Calculations on CSi₉ (I-4) with DFT-PBE yield an elastic constant C13 of 67.69 GPa, an elastic constant C33 of 179.6 GPa, an elastic constant C44 of 89.68 GPa, a Poisson's ratio (Hill average) of 0.213, a Vickers hardness (empirical estimate) of 11.09 GPa and a longitudinal speed of sound in a polycrystal of 9.058 km/s.
With optB88-vdW, we obtain for Zn₇S₄Se₃ (R3m) an elastic constant C13 of 40.91 GPa, an elastic constant C33 of 121.8 GPa, an elastic constant C44 of 25.86 GPa, a Poisson's ratio (Hill average) of 0.314, a longitudinal speed of sound in a polycrystal of 4.806 km/s and a transverse speed of sound in a polycrystal of 2.504 km/s.